Computed values

Q: What does HISS give for Nb<sub>2</sub>TiCN<sub>2</sub> (space group I4/mmm)?
A: The density of electronic states g(E) within roughly 0.2 eV on either side of the Fermi level is 0.250 states/eV per atom.

Task: estimate the DFT (LDA) result for Ca2RhAgN (space group P4/mmm).
Answer: average volume per atom 17.9 Å^3/atom

Task: estimate the PET-OMAD-S (machine-learned potential) result for Mo3Bi (space group Pm-3n).
Answer: bulk modulus B<sub>0</sub> 212 GPa

Q: What does DFT (r2SCAN) give for GaZnBa (space group P6<sub>3</sub>/mmc)?
A: The ΔE<sub>f</sub> is -0.37 eV per atom.

Q: What does SevenNet-l3i5 (machine-learned potential) give for WNb (space group Cmmm)?
A: The average volume per atom is 17.1 Å^3/atom.

Q: What does DFT (r2SCAN) give for SnCd<sub>2</sub>Ti (space group P4/mmm) (constrained to the TiAu<sub>2</sub>Sn lattice)?
A: The density of electronic states g(E) within roughly 0.2 eV on either side of the Fermi level is 0.337 states/eV per atom, the average v<sub>F</sub> is 5.801 10⁵ m/s, the orientationally averaged unscreened plasma frequency is 4.468 eV, the basal-plane Drude plasma energy ħω_p is 4.574 eV, the unscreened plasma frequency along c is 4.248 eV and the mean ρ<sub>0</sub> × λ over crystal directions is 17.34 10⁻¹⁶ Ω m².

Task: estimate the DFT (r2SCAN) result for Ge3Si (space group Pmma) (+3% biaxial strain in the (010) plane).
Answer: softest optical mode frequency at q = 0 (negative if unstable) 75.47 cm^-1

Task: estimate the DFT (LDA) result for W<sub>3</sub>Ta (space group P4/mmm).
Answer: density of electronic states g(E) within roughly 0.2 eV on either side of the Fermi level 0.392 states/eV per atom and average v<sub>F</sub> 7.758 10⁵ m/s

Task: estimate the PET-OMat-S (machine-learned potential) result for Rh<sub>4</sub>TiHf<sub>3</sub>P<sub>4</sub> (space group P-43m).
Answer: bulk modulus B<sub>0</sub> 161 GPa

Task: estimate the DFT (r2SCAN) result for CaMg2P2O8 (space group P-3).
Answer: softest optical mode frequency at q = 0 (negative if unstable) 90.23 cm^-1, one-third of the trace of the high-frequency dielectric tensor 2.403, n<sub>avg</sub> (long-wavelength limit, mean over directions) 1.550 and refractive index difference n<sub>e</sub> − n<sub>o</sub> 0.001

Task: estimate the DFT (PBEsol) result for Cu2Ge (space group P-62m).
Answer: phonon contribution to the basal-plane electrical resistivity at 300 K 15.77 μΩ cm, phonon-limited resistivity along the c axis at 300 K 13.41 μΩ cm, EPC constant λ 0.437 and average distance an electron travels between collisions at 300 K 9.050 nm

Q: What does hybrid DFT (HSE06) give for RbPtO6Br (space group P312) (on the lattice of RbPtO6I)?
A: The theoretical minimum direct band gap is 2.671 eV.